Calculated properties

compound & system & functional & ionisation energy [eV] & experiment \\
\hline
α-tin monosulfide & (010) surface, t$_{film}$ = 6.0 Å & PBE & 5.15 & SnS (Pnma): ionisation energy 4.71 eV (single crystal, 300 K, XPS) \\